DFT results

Crystal & Symmetry & System & Functional & Remark & Result \\
\hline
SnSi4C2Ge3 & Imm2 & (100) surface, 5.2 Å film & PET-MAD-S 1.6 (machine-learned potential) & - & E$_{surf}$ 1.15 J/m^2 \\
Mn$_{3}$Al$_{2}$B$_{2}$ & Cmmm, orthorhombic & neutral point defect $\mathrm{Al_{Mn}}$ (6-fold site), 35 atoms/cell & DFT (PBEsol) & - & average displacement of first-nearest-neighbor atoms away from the defect site 0.046 Å; maximum host-atom displacement 0.085 Å \\
NbWS2Se2 & Cm & neutral S-on-Se antisite (site 1 of 4), 24-atom cell & DFT-LDA & - & density of states N(E) averaged over approximately E$_{F}$ ± 0.4 eV 0.460 states/eV per atom \\
P$_{2}$S$_{5}$ & C2/c, monoclinic & point defect $\mathrm{Cl_{S}}$ (site 2 of 3), 1 in every 40 substituted & r2SCAN+rVV10 & - & total spin moment per cell 1 μB; maximum local spin moment 0.177 μB \\
K$_{3}$H$_{2}$GeNO$_{3}$ & P$\bar{1}$, triclinic & neutral point defect $\mathrm{Vac_{N}}$, relative to the pure elements, supercell of 40 atoms & HSE06 hybrid DFT & - & E$_{form}$ 3.11 eV \\
ZrRhZnIn & F$\bar{4}$3m, cubic & neutral point defect $\mathrm{Vac_{Zn}}$, relative to the pure elements, supercell of 32 atoms & HSE06 hybrid DFT & doubtful: it includes the strain energy of another functional's geometry & E$_{form}$ 0.46 eV \\
ilmenite CdSnO$_{3}$ & R$\bar{3}$, rhombohedral & point defect $\mathrm{Gd_{Cd}}$, 1 in every 8 substituted & DD-PBE0 & doubtful & total spin moment per cell 7 μB; maximum local spin moment 6.845 μB \\
BaZrAs$_{2}$O$_{8}$ & P$\bar{3}$, trigonal & point defect $\mathrm{Sn_{As}}$, 1 in every 6 substituted & HSE06 hybrid DFT & doubtful: it includes the strain energy of another functional's geometry & substitutional energy 2.35 eV \\
A15 Mo$_{3}$Si & - & point defect $\mathrm{Pb_{Mo}}$, 1 in every 24 substituted & vdW-DF2 & doubtful: the average over energy may be far from the value at the Fermi level itself, and can even change the other way & density of states N(E) averaged over approximately E$_{F}$ ± 0.4 eV 0.555 states/eV per atom \\
(111)-oriented Zr$_{6}$In$_{2}$N surface & Fm$\bar{3}$m, cubic & 20.6-Å-thick slab & r2SCAN meta-GGA & - & ⟨d$_{NN}$⟩ 2.461 Å; film thickness t from the outermost nuclear positions 18.51 Å; min. internuclear distance 2.207 Å \\
BaPt$_{2}$Cu$_{2}$Au & Cccm, orthorhombic & - & PET-OMAD-S (machine-learned potential) & - & E$_{f}$ -0.29 eV per atom \\
SrAu2SnSe3S & P1 & - & r2SCANh & - & calculated VBM–CBM gap 1.44 eV \\